r²SCAN predicts that ScPd6Sb in P4/mmm has a theoretical E_gap with SO coupling of 0.00 eV.
r²SCAN gives Sr2ZnOsO6 in I4/m a theoretical E_gap with SO coupling of 0.00 eV.
r²SCAN gives MgOs3B4 in Cmcm a theoretical E_gap with SO coupling of 0.00 eV.
r²SCAN predicts that CePu2S3 in P-3m1 has a theoretical E_gap with SO coupling of 0.00 eV.